Calculated properties

Compound, Space group, Method, Volume [Å³ per atom]
Ta4NbWC2N4, Imm2, GGA-PBE, 12